Calculations on Sc₈As₃Se₄ (space group C2/m) with r²SCAN yield a net magnetization of 0.00 μ_B/atom.

Calculations on the hafnium nitride Hf₈N (space group P2/m) with r²SCAN yield a net magnetization of 0.00 μ_B/atom.

Calculations on the intermetallic YMg₄Cu (100) surface (space group Cmmm) with r²SCAN yield a work function φ of 3.36 eV.

With r²SCAN, we obtain for RbKNaTlF6 (space group P21) an enthalpy of formation of -2.62 eV atom⁻¹.

Calculations on K₁₁Pt₄(HSO₃)₄(SO₃)₄Br₂Cl₇ (space group P1) with r²SCAN yield an average volume per atom of 19.2 A^3/atom.

Calculations on the neutral oxygen vacancy (VO) in MgNi₂(BO₃)₂ (space group Pnnm) with r2SCAN+U yield a M_tot(with vacancy) − M_tot(pristine) of 2 Bohr magnetons.

With PBEsol, we obtain for a (11-20) slab of copper beryllium aluminum oxide CuBe₄AlO₆ (space group P6₃/mmc) a surface energy per unit area of 1.52 J/m².

With r²SCAN, we obtain for intermetallic BaLaMg₄Cu₁₈ (space group P-6m2) an enthalpy of formation of -0.09 eV atom⁻¹.

With r2SCAN+rVV10, we obtain for the rubidium lithium oxide RbLiO (space group Cmce) an enthalpy of formation of -1.57 eV atom⁻¹.

With r2SCAN+rVV10, we obtain for the sodium dysprosium oxide NaDyO₂ (space group R-3m) (remark: 4f levels left out) a theoretical band gap of 5.06 eV.

With r²SCAN, we obtain for the lithium gallium nitride Li₆Ga₅N₇ (space group R3m) a compression modulus of 130 GPa.

With r²SCAN, we obtain for the (10-11) surface of SrSnAs2 (space group R-3m) a surface energy per unit area of 0.39 J/m².

With r2SCAN+rVV10, we obtain for ZnIn₂(P₂S₆)₂ (space group P2) an enthalpy of formation of -0.50 eV atom⁻¹.

Calculations on BaSr(CN2)2 (space group P4/nbm) with r²SCAN yield an average volume per atom of 15.1 A^3/atom.

In the lab, SiC (3C, F-43m) shows a smallest direct gap of 6.0 eV (298 K). In the lab, SiC (6H, P63mc) shows a density of 3.22 g/cm³ (ceramic, hot pressed, 92% 6H with minor other polytypes, minimal porosity). Calculations on 9R-SiC (space group R3m) with HSE06 yield a theoretical min. direct gap of 4.45 eV, a D_calc of 3.24 g/cc and an energy relative to competing phases of -236 meV per atom.

With r²SCAN, we obtain for the titanium tin oxide Ti₂SnO₅ (space group Pbam) a theoretical band gap of 1.10 eV.

In the lab, In4Se3 (Pnnm) shows a band gap of 0.65 eV. With HSE06, we obtain for In4Se3 (space group Pnnm) a theoretical band gap of 0.60 eV.

Calculations on intermetallic Sc₂PdSn (space group Fm-3m) with PBEsol yield a ⟨γ⟩_Wulff of 1.02 J/m², a flatness of the Wulff polyhedron of 1, an elongation of the equilibrium crystal shape of 1, a Wulff shape sphericity Ψ of 0.91 and an energy of formation for a particle 5 nanometres in size of -0.599 eV atom⁻¹.

With r²SCAN, we obtain for a (110) slab of lanthanum yttrium gallium oxide La₇YGa₈O₂₄ (space group Pm) a surface energy per unit area of 1.26 J/m².

Calculations on BaZrBi (space group I4/mmm) (face: (0 0 1)) with r2SCAN+rVV10, with faces that a learned potential relaxed and DFT didn't yield a formation energy of a 5 nm nanoparticle from MLIP-relaxed slabs (no DFT relaxation) of -0.469 eV atom⁻¹.

Calculations on the V₂O₃(SO₄)₂ (001) surface (space group C2) with r2SCAN+rVV10 yield a depth of the valence band maximum below the vacuum level in semilocal DFT of 9.66 eV and a semi-local DFT electron affinity (EA) of 8.11 eV.

With DD-RSH-CAM with spin-orbit coupling, we obtain for W₃TeS₅ (space group Cm) a theoretical DD-RSH-CAM minimum direct gap minus fundamental gap of 0.34 eV.

Calculations on intermetallic Hf₃ZrTi₅ (space group P-62m) with r²SCAN yield a G-modulus of 63 GPa and a Young modulus of 156 GPa.

Calculations on the yttrium zirconium nitride Y₁₇Zr₂₀N₄₀ (space group R-3m) with PBEsol yield an enthalpy of formation of -1.82 eV atom⁻¹.